DFT results

Task: estimate the r2SCAN meta-GGA result for orthorhombic YCu2Al5 (Immm, no. 71).
Answer: cell volume per atom 16.7 Å^3/atom